DFT results

r2SCAN meta-GGA run on CuNiO2 (I41/amd, tetragonal) finished: mass density = 6.77 g cm⁻³, ΔE vs. competing phases = 29 meV per atom, E_coh = 4.50 eV/atom